{"formula": "gas-phase ligand exchange between ScBr3 and BCl3 to form ScBr2Cl and BBrCl2", "xc": "collision-limit rate theory on PBE0-D3(BJ)//ωB97X-D3(BJ)", "remark": "not checked against measurements; no saddle was found, and the real rate may be far lower", "base-10 logarithm of an upper limit to the limiting high-pressure rate constant k∞ in cm³ molecule⁻¹ s⁻¹ at 100 °C": -10.4, "base-10 logarithm of an upper limit to the limiting high-pressure rate constant k∞ in cm³ molecule⁻¹ s⁻¹ at 200 °C": -10.0, "base-10 logarithm of an upper limit to the limiting high-pressure rate constant k∞ in cm³ molecule⁻¹ s⁻¹ at 300 °C": -9.8, "base-10 logarithm of an upper limit to the limiting high-pressure rate constant k∞ in cm³ molecule⁻¹ s⁻¹ at 400 °C": -9.7}
{"formula": "amorphous In-Ga oxide (In:Ga = 1:5)", "case": "Ga atom (bonded to 5 O; 3.39 Å from the defect) at interstitial H (charge -1; as a hydroxyl; nearest metals Ga at 2.3 Å, Ga at 2.6 Å, In at 2.7 Å, Ga at 2.8 Å and Ga at 3.1 Å)", "xc": "LAK on r²SCAN geometries", "remark": "such values missed their lab check; a learned potential made the glass; metals trap two of the electrons, and in HSE06 such forms are almost never as stable as charge +1", "⁷¹Ga NMR quadrupolar coupling parameter C_Q [MHz]": 12.5}
{"formula": "a-GaZnO (Ga:Zn = 2:1)", "case": "O atom (bonded to 3 Ga; 3.32 Å from the defect) at interstitial H (charge -1; as a hydroxyl; nearest metals Ga at 2.3 Å, Zn at 2.5 Å, Ga at 2.7 Å, Zn at 2.8 Å and Ga at 2.9 Å)", "xc": "LAK on r²SCAN geometries", "remark": "such values missed their lab check; a learned potential made the glass; metals trap two of the electrons", "¹⁷O quadrupole coupling C_Q (eQV_zz/h) [MHz]": 5.38}
{"formula": "diamond (C)", "case": "Pt_C center, N↑ − N↓ equivalent to 0 μB at q = +2 and 1 μB at q = +1", "xc": "DD-r²SCAN", "(2+/+) CTL above the VBM [eV]": 1.29, "(2+/+) CTL below the CBM [eV]": 4.29}
{"formula": "fluorinated monoclinic HfO2(-111) surface (18.3 F/nm²)", "case": "surface F atom (bonded to Hf, and to Zr of the adsorbate; level with the adsorbate-free surface's top heavy atom) beside intact adsorbed ZrCp(NMe2)3, coverage 0.76 × 10¹⁴ cm⁻²", "xc": "r²SCAN+rVV10", "remark": "the surface is metastable, as it has a lower form; partly dissociated, with a bond stretched by over 18%; a bond of the surface opens", "bond distance R(F–Hf) [Å]": 1.97, "F–Zr bond length to the adsorbate [Å]": 2.63}
{"formula": "InP (F-43m) with Zr on 3.12% of the In sites (6.1×10²⁰ cm⁻³)", "case": "periodic array of neutral dopants, at the undoped r2SCAN+rVV10 lattice, site symmetry -42m, no spin-orbit coupling", "xc": "r²SCAN", "remark": "not checked against measurements; another form is close in energy, and other methods may prefer it; dopant states pin the Fermi level, so the carrier count is an estimate", "mean energy of the minority-spin Zr d level in the conduction band relative to the VBM [eV]": 2.12, "E − EV at the bottom of the minority-spin Zr d conduction-band level [eV]": 1.83, "maximum energy of the minority-spin Zr d level within the conduction band above the VBM [eV]": 2.59, "occupation of the minority-spin Zr d state in the CB [%]": 0.0, "Zr site projection of the spin-minority Zr d-derived conduction-band state [%]": 43}
{"formula": "α-Al2O3(0001) (hydroxylated, bridging OH: 15.3 nm⁻²)", "case": "band of the C-C stretch of CH bonded to two C and Hf (mixed with the bend of CH bonded to two C and Hf; C-C stretch of CH3 bonded to C; the highest in wavenumber of 4 such; one mode per cell) at the reacting site after the step O-H* + Hf(MeCp)2Me(OMe) → O-Hf(MeCp)2(OMe)* + CH4, 1.4 nm² per periodic cell", "xc": "rev-vdW-DF2", "remark": "not checked against measurements; the product may have lower forms", "infrared intensity I⊥ (per cell, field perpendicular to the surface plane) [km/mol]": 0.1}
{"formula": "V_O near the m-ZrO2(001)/a-SiO2 interface", "case": "distance to interface 2 = 3.5 Å, in a-SiO2, Si coordination number 2", "xc": "TASK", "remark": "one site in one model; a metastable level in HSE06; a nearby site is lower; a lower state of another sort isn't counted; includes a wider rearrangement of the stack; the same calculation in HSE06 missed its lab check", "(+2/+1) charge transition level above the VBM of monoclinic ZrO2 [eV]": 2.52}
{"formula": "4H-SiC", "sg": "P63mc", "case": "Ge on Si's site next to Mg on Si's site, on the hexagonal site of Si and the quasi-cubic site of Si, net spin 3 μB at charge +1 and 2 μB at charge 0", "xc": "HSE06", "remark": "the pair isn't bound at some charges; such energies were too low in their lab check", "photon energy of vertical emission on electron capture at charge +1, if radiative [eV]": 2.49, "vertical optical ionization energy, electron to the conduction band, initial charge state 0 [eV]": 3.09, "vertical valence-band-to-defect transition energy, initial charge +1 [eV]": 0.65}
{"formula": "beta-Ga2O3", "sg": "C2/m", "case": "Ti on Ga's site next to interstitial H, charge +1, at a 6-fold site of Ga, C1 symmetry, local vibrational mode: the 2nd highest of 2, a bend or wag of H across its bond to O", "xc": "r²SCAN", "Δω_harm (¹⁶O → ¹⁸O at an O site 0.98 Å from the defect H) [1/cm]": -1.9}
{"formula": "wurtzite Al0.75Sc0.25N co-doped with Be on 2.08% of cation sites and O on 2.08% of anion sites", "case": "stress-free, one Al35Sc12BeN47O SQS, homogeneous ferroelectric reversal along the path through the layered-hexagonal nonpolar reference", "xc": "r²SCAN+rVV10", "remark": "not checked against measurements", "transition-state energy for polarization switching, relative to the initial polar state [meV per formula unit]": 120.1, "energy of the polarization-reversed state with respect to the starting state, for a fixed dopant arrangement [meV per formula unit]": 5.1, "ferroelectric polarization Ps along c, half of the total reversal 2P_s [μC cm⁻²]": 115.8}
{"formula": "ceria (CeO2)", "sg": "Fm-3m", "case": "interstitial Ag", "xc": "r²SCAN with HSE06 band edges", "remark": "a lower state may be missing; less sure for a partly filled d or f shell; r2SCAN misplaces the host's 4f levels; the host's gap may be too narrow", "(3+/2+) CTL above the VBM [eV]": 0.71, "(3+/2+) CTL below the CBM [eV]": 2.91, "(2+/+) CTL above the VBM [eV]": 0.98, "(2+/+) CTL below the CBM [eV]": 2.65}
{"formula": "clean c-TaN(100) with a distorted structure", "case": "surface Ta atom (bonded to 5 N, and to Cl and Ti of the adsorbate; 0.5 Å below the adsorbate-free surface's top heavy atom; one of 2 alike) beside intact adsorbed TiCl4, coverage 0.65 × 10¹⁴ cm⁻²", "xc": "RPBE ΔSCF on r²SCAN+rVV10 geometries", "remark": "its lab check passed, but had no case like this; the thin slab distorts; the surface is metastable, as it has a lower form; the slab is probably too thin, so it may be 0.4 eV off", "XPS chemical shift of Ta 4f7/2 from the substrate component [eV]": -0.16}
{"formula": "dissociation of adsorbed Al(CH3)3 into adsorbed Al(CH3)2 and CH3 on the Al/Sc-terminated Al3Sc(111) surface bearing 4.3 N(CH3)2 per nm²", "case": "slab cell with a surface area of 1.16 nm²", "xc": "harmonic transition-state theory on RPBE//rev-vdW-DF2", "remark": "the surface itself rearranges; the saddle has no imaginary mode on a rigid slab; the layer rearranges into a higher form than its reference, and a lower one may exist; the barrier may be too low, as DFT didn't follow the whole path; the reactant is unbound in this method, so this means little", "log10 k_fwd (s⁻¹) at 200 °C": -5.9, "log10 k_fwd (s⁻¹) at 300 °C": -2.8, "log10 k_fwd (s⁻¹) at 400 °C": -0.6}
{"formula": "amorphous Ta39Al14N47 with one Ta atom replaced by W", "case": "sample mean, one value per site", "xc": "PBEsol on r²SCAN geometries", "remark": "not checked against measurements; a learned potential made the glass; sites were chosen for an easy hop of the host's atom", "E_bind to an adjacent Ta vacancy (> 0 for attraction) [eV]": -0.06, "vacancy exchange barrier with a neighboring Ta vacancy [eV]": 1.58, "relative activation energy for vacancy hopping vs Ta (barrier difference less binding) [eV]": 0.13}
{"formula": "the aqueous cleavage of the Si-O bond of Si(CH2CH2CF3)(CH3)2-OSiH3 (a cluster model of a silylated oxide or low-k film) by acid hydrolysis with H3O⁺", "case": "3 further explicit waters, etchant at 1 mol/L, associative path", "xc": "r²SCAN-D4/SMD//B3LYP-D4", "remark": "this method missed its lab check; probably too high, as the hydronium must stay beside the bond", "free energy of activation ΔG_act (25 °C, max. rise from reactants or any prior minimum) [kJ mol⁻¹]": 103.6, "log10 of the per-bond transition state theory rate in s⁻¹ at 25 °C in 1 M etchant": -5.4}
{"formula": "bare anatase TiO2(101)", "case": "F atom (bonded to Ti of the surface) of reacted ClF3 (split into ClF2 (on O) and F (on Ti)), coverage 0.86 per nm²", "xc": "PBEsol ΔSCF on r²SCAN+rVV10 geometries", "remark": "its lab check passed, but had no case like this; other products may be lower", "F 1s BE (vs. E_vac of the adsorbate-free surface, one-point calibration to experiment) [eV]": 689.40}
{"formula": "Co", "sg": "Fm-3m, #225", "case": "pair of Ti atoms, each substituting for Co,, 108 atoms in the defect-free supercell", "xc": "PBEsol on rescaled r²SCAN geometries", "remark": "the same calculation in r2SCAN missed its lab check on indium's pairs in Cu and Ag", "binding energy (most stable structure identified, positive for attraction and negative for repulsion) [eV]": 0.052}
{"formula": "tetragonal (P42/nmc) Hf0.5Zr0.5O2 with Sr on 6.25% of the cation sites and compensating vacancies on 3.12% of the O sites", "case": "clamped to the polar phase's (001) plane at -2% biaxial strain, in its own lowest orientation, one quasi-random Hf15Zr15Sr2O62 cell", "xc": "HSE06 on r²SCAN+rVV10 geometries", "remark": "not checked against measurements; the tetragonal cell is distorted, and is tetragonal only on average", "highest occupied level relative to that of the polar Pca2_1 film, aligned at the anions [eV]": 0.02, "lowest unoccupied level relative to that of the polar Pca21 film, aligned at the anions [eV]": 0.31}
{"formula": "CH3OH* → CH3* + OH* on Rh(111) precovered with 11.9 F atoms/nm²", "case": "slab cell with a surface area of 1.01 nm²", "xc": "rev-vdW-DF2", "remark": "not checked against measurements", "reaction energy for separately adsorbed reactants and products [eV]": 1.16}
{"formula": "pyridine-ligated ScCl3 losing atomic Cl in the gas phase to form ScCl2(py)", "case": "py: pyridine", "xc": "PBE0-D3(BJ)//ωB97X-D3(BJ)", "remark": "not checked against measurements", "ΔE_diss(0 K) [eV]": 5.20}
{"formula": "HfO2/SiO2 on a (110)-oriented silicon substrate", "case": "Hf atom (bonded to 5 O at 2.00 to 2.18 Å and 1 H at 2.04 Å; bonded to the added H; 4.0 Å into the amorphous HfO2 from the SiO2/HfO2 interface nearest the channel's lower face) at interstitial H (charge -1; 3.7 Å into the amorphous HfO2 from the SiO2/HfO2 interface nearest the channel's lower face) in a stack", "xc": "PBEsol ΔSCF on HSE06 geometries", "remark": "atoms' shifts narrowly missed their lab check; one small model of the interface; includes a wider rearrangement of the stack; without the defect, a final state kept from drawing electrons into an empty level; a final state kept from drawing electrons into an empty level; the frozen core made Hf's shifts 21% too large in test molecules", "XPS binding-energy shift of Hf 4f from the same atom's defect-free value [eV]": 0.12, "Hf 4f chemical shift due to initial-state effects, relative to the same atom in the defect-free system [eV]": 0.28, "final-state (screening) contribution to the Hf 4f binding energy shift relative to the same atom in the defect-free structure [eV]": -0.16}
{"formula": "hydroxylated w-ZnO(0001) with a bridging OH coverage of 5.6 nm⁻²", "case": "surface O atom (bonded to H and Zn, and to Sn of the adsorbate; donating an H bond to O; 0.6 Å above the adsorbate-free surface's top heavy atom) beside the adsorbed product of the step O-SnCl3* + H2O → O-SnCl2(OH)* + HCl (earlier: SnCl4 binds at O-H and loses Cl as HCl), coverage 0.92 × 10¹⁴ cm⁻²", "xc": "PBEsol ΔSCF on r²SCAN+rVV10 geometries", "remark": "its lab check passed, but had no case like this; the slab has an unscreened polarization field; the slab's own field lowers the top's lines by roughly 0.2 eV against the substrate's; the product may have lower forms", "O 1s BE (vs. E_vac of the adsorbate-free surface, one-point calibration to experiment) [eV]": 534.45, "XPS chemical shift of O 1s from the substrate component [eV]": 0.93}
{"formula": "Zn lattice diffusion in face-centred cubic Ir", "xc": "r²SCAN", "remark": "this method missed its lab check", "Zn_Ir–V_Ir pair migration barrier [eV]": 2.48}